a-Si3N4 with 4.3 NH2/nm² and 4.3 NH/nm², surface N atom (bonded to H and Si, and to C of the adsorbate; donating an H bond to N; 0.6 Å below the adsorbate-free surface's top heavy atom) beside reacted hexafluorobutadiene (split into C4F5 (on N) and F (on Si)), adsorbed at an areal density of 0.86/nm² by HSE06 ΔSCF on r²SCAN+rVV10 geometries (remark: its lab check passed, but had no case like this; one small patch, and a learned potential made the glass; the surface is metastable, as it has a lower form; other products may be lower) → N 1s core-level binding energy (CLBE, from the surface's pre-adsorption vacuum level, aligned to one measured peak) 402.69 eV, N 1s chemical shift referenced to the substrate's own N 1s line 1.61 eV
a-SiO2 with OH coverage of 4.1 nm⁻², N atom (bonded to 2 C and Al, and to Si of the surface) of intact adsorbed Al(NMe2)3, adsorbed at an areal density of 0.69/nm² by PBEsol ΔSCF on r²SCAN+rVV10 geometries (remark: its lab check passed, but had no case like this; one small patch, and a learned potential made the glass; the surface is metastable, as it has a lower form; at best metastable, as a reacted form is lower) → N 1s core-level binding energy (CLBE, from the surface's pre-adsorption vacuum level, aligned to one measured peak) 404.43 eV
(-111)-oriented monoclinic HfO2 after surface hydroxylation (2.3 × 10¹⁴ terminal and 2.3 × 10¹⁴ bridging OH groups/cm²), N atom (in C6H18HfN3; bonded to 2 C and Hf, and to Hf of the surface; one of 2 alike) of the adsorbed product of the step O-H* + HfCp(NMe2)3 → O-Hf(NMe2)3* + CpH, adsorbed at an areal density of 0.76/nm² by PBEsol ΔSCF on r²SCAN+rVV10 geometries (remark: its lab check passed, but had no case like this; the product may have lower forms) → N 1s core-level binding energy (CLBE, from the surface's pre-adsorption vacuum level, aligned to one measured peak) 403.23 eV
clean Cu(111), N atom (bonded to 2 H, and to 2 Cu of the surface) of intact adsorbed NH2, adsorbed at an areal density of 1.14/nm² by PBEsol ΔSCF on r²SCAN+rVV10 geometries → N 1s XPS peak position on a Fermi-referenced binding-energy scale calibrated with one measured line 397.65 eV
amorphous Al2O3 with 7.2 OH per nm², N atom (in NH2; bonded to 2 H, and to O of the surface; accepting an H bond from O) of reacted NH (turned into NH2 (with H from the slab, on O)), coverage 0.90 per nm² by HSE06 ΔSCF on r²SCAN+rVV10 geometries (remark: one small patch, and a learned potential made the glass; the surface is metastable, as it has a lower form; other products may be lower) → N 1s core-level binding energy (CLBE, from the surface's pre-adsorption vacuum level, aligned to one measured peak) 406.01 eV
clean Mo(110), N atom (bonded to 2 C and Hf, and to Mo of the surface; one of 3 alike) of intact adsorbed HfCp(NMe2)3, adsorbed at an areal density of 0.89/nm² by r²SCAN ΔSCF on r²SCAN+rVV10 geometries (remark: its lab check passed, but had no case like this) → N 1s XPS peak position on a Fermi-referenced binding-energy scale calibrated with one measured line 398.92 eV
0.25 ML O(hcp)/Ru(0001)-(2×2), N atom (in C6H18N3Ti; bonded to 2 C and Ti; one of 2 alike) of the adsorbed product of the step Ti(NMe2)4 → Ti(NMe2)3* + NMe2*, adsorbed at an areal density of 0.99/nm² by r²SCAN ΔSCF on r²SCAN+rVV10 geometries (remark: its lab check passed, but had no case like this; the product may have lower forms; the hole is probably overscreened in this small cell) → N 1s XPS peak position on a Fermi-referenced binding-energy scale calibrated with one measured line 397.71 eV